Computed values

When a Ga atom (bonded to 5 O; 3.58 Å from the defect) at an O vacancy holding one H (charge -1; as H on metal; the missing O was bonded to 3 Ga; nearest metals Ga at 1.3 Å, Ga at 1.6 Å, Ga at 2.6 Å, Ga at 3.5 Å and Ga at 3.5 Å) in amorphous Ga2O3 is calculated with DFT-r2SCAN (remark: not checked against measurements; a learned potential made the glass; metals trap two of the electrons, and in HSE06 such forms are almost never as stable as charge +1; without the cell's charged background, about 0.2 eV higher per unit of positive charge; with the core hole its sign may differ), the initial-state Ga 1s core-level binding energy shift relative to the Ga average in the defect-free film is -0.24 eV and the initial-state Ga 1s core-level binding energy shift relative to the same atom in the defect-free structure is -0.04 eV.
When a Ga atom (bonded to 4 O; 3.49 Å from the defect) at interstitial H (charge -1; as a hydroxyl; nearest metals Zn at 2.6 Å, In at 2.6 Å, In at 2.7 Å, Ga at 3.0 Å and In at 3.4 Å) in amorphous InGaZnO4 (cooled at 270 K/ps) is calculated with DFT-r2SCAN (remark: not checked against measurements; a learned potential made the glass; metals trap two of the electrons, and in HSE06 such forms are almost never as stable as charge +1; without the cell's charged background, about 0.2 eV higher per unit of positive charge; with the core hole its sign may differ), the initial-state Ga 1s core-level binding energy shift relative to the Ga average in the defect-free film is -0.19 eV and the initial-state Ga 1s core-level binding energy shift relative to the same atom in the defect-free structure is -0.10 eV.